DFT results

CCSD(T)//ωB97X-D3(BJ) run on dissociative electron attachment to gas-phase AsBr₂ yielding AsBr⁻ + Br (remark: not checked against measurements) finished: thermochemical onset at 0 K = 1.10 eV
r2SCAN+rVV10//rev-vdW-DF2 run on Br adlayer on the Si-terminated t-WSi₂(112) surface, A = 1.24 nm² (remark: not checked against measurements; the surface itself rearranges; may be far too high, as forms that rebuild the surface were set aside) finished: adsorbate formation energy averaged over the layer, 10.5 nm⁻², with the chemical potential set by Br₂(g) = -1.31 eV
r2SCAN meta-GGA run on molecular O₂ trapped interstitially in an amorphous In/Ga/Zn oxide, In:Ga:Zn = 2:1:2, site beside a cavity, triplet O₂ when q = 0, metal-bonded through only one O, O–Zn bond length 2.44 Å (remark: a learned potential made the glass; not checked against measurements, and a related check on crystals missed; one site in one model; includes a lasting rearrangement of the glass) finished: trap depth Ec − Et (-/0) = 0.42 eV
DFT (PBEsol) run on rutile-type TiO₂, (100) film strained 25% of the way to the lattice of SnO2, space group Pnn2 (remark: not checked against measurements) finished: calculated energy band gap = 1.97 eV
scalar-relativistic LDA run on an isolated pair of neutral P and Fe atoms, lowest electronic state found, relative to the separate atoms (remark: not checked against measurements) finished: interaction potential at an internuclear distance of 0.2 Å = 7462.4 eV, interaction potential at an internuclear distance of 0.25 Å = 4750.1 eV, interaction potential at an internuclear distance of 0.3 Å = 3103.2 eV, interaction potential at an internuclear distance of 0.35 Å = 2101.6 eV, interaction potential at an internuclear distance of 0.4 Å = 1470.6 eV, interaction potential at an internuclear distance of 0.45 Å = 1054.9 eV
HSE06 on r2SCAN geometries run on amorphous In-Ga-Zn-O (In:Ga:Zn = 5:1:3), O atom (bonded to 4 In; 3.97 Å from the defect) at an O vacancy (charge +2; the missing O was bonded to 4 In; nearest metals In at 2.1 Å, In at 2.4 Å, In at 2.5 Å, In at 2.6 Å and Zn at 3.7 Å) (remark: such values missed their lab check; a learned potential made the glass; the sign means little, as η is near 1) finished: NQCC C_Q for ¹⁷O = -1.32 MHz
r2SCAN+rVV10 run on densified amorphous SiO2, over 5 cells of 120 atoms (remark: the glass is a bond-switching model) finished: density = 2.55 g/cm³
rev-vdW-DF2 run on the reaction AlH2(N(CH3)3)* → AlH(N(CH3)3)* + H* on Mo(110) (remark: this method missed its lab check; no saddle, as the path falls straight to the products; further bonds break past the saddle) finished: E_max(proposed path) − E(adsorbed reactant) = 0.02 eV
transition-state theory with Eckart tunneling on PW6B95-D3(BJ)//ωB97X-D3(BJ) run on the gas-phase abstraction AlCl3 + H → AlCl2 + HCl finished: log10 of the high-pressure-limit rate constant (cm³ molecule⁻¹ s⁻¹) at 100 °C = -17.6, log10 of the high-pressure-limit rate constant (cm³ molecule⁻¹ s⁻¹) at 200 °C = -16.0, log10 of the high-pressure-limit rate constant (cm³ molecule⁻¹ s⁻¹) at 300 °C = -15.0, log10 of the high-pressure-limit rate constant (cm³ molecule⁻¹ s⁻¹) at 400 °C = -14.2
G0W0@r2SCAN + r2SCAN+rVV10 relaxation energies run on 2H-WSe2 in P63/mmc, interstitial C (remark: a lower state may be missing; not converged with the cell's size; not checked against measurements) finished: trap level Et − Ev (-/0) = 0.77 eV, trap level Et − Ev (2-/-) = 1.28 eV
r2SCAN+rVV10 run on wurtzite GaN with 4.17% Zn on the cation sublattice and 4.17% O on the anion sublattice, zero pressure, one Ga₄₆Zn₂N₄₆O₂ SQS (remark: not checked against measurements) finished: electromechanical coupling coefficient k_t² = 1.7 %
DD-r2SCAN run on bixbyite indium(III) oxide in Ia-3, Ni dopant on an In site (Ni(In)), ground-state structure at each charge state q (remark: not checked against measurements) finished: relaxation volume of the defect with charge -1, electron chemical potential at the VBM = -4.6 Å³, relaxation volume in charge state -1 with the Fermi level at the conduction band minimum = -10.3 Å³
RPBE run on tetragonal dimolybdenum nitride (remark: the lattice has imaginary phonons at 295 K in one or more functionals) finished: lattice parameter a = 4.2728 Å, unit-cell edge length c = 8.0622 Å; vs measured: a = 4.204 Å (β, tetragonal)
ωB97M-V/SMD//B3LYP-D4 run on second intermediate in the cleavage of the Si–Ge bond of the SiGe cluster model SiH(OH)₂-GeH₃ by OH⁻ in aqueous solution, 3 further explicit waters, etchant at 1 mol/L, associative path; at this point: with the bond broken and a new group on the center finished: intrinsic atomic orbital (IAO) charge on the Si center = 1.67 e, IAO charge on the leaving Ge = -0.38 e
r2SCAN+rVV10 run on Ru(EtCp)2 adsorbed on bare Si0.5Ge0.5(100), with buckled dimers (p(2×2)), coverage 0.82 per nm², intact (remark: this method missed its lab check; partly dissociated, with a bond stretched by over 18%; one random arrangement of the alloy) finished: electronic adsorption energy ΔE_ads, exothermic negative = -1.30 eV
ωB97M-V//ωB97X-D3(BJ) run on gas-phase ligand exchange Ru(Me-amd)2(CO)2 + SiH2Cl2 → Ru(Me-amd)Cl(CO)2 + SiH2ClN(C(CH3)(NCH3))(CH3), Me-amd: N,N'-dimethylacetamidinate finished: κ_Eck at 100 °C for the highest-lying TS = 1, κ_Eck at 200 °C for the highest-lying TS = 1, κ_Eck at 300 °C for the highest-lying TS = 1, κ_Eck at 400 °C for the highest-lying TS = 1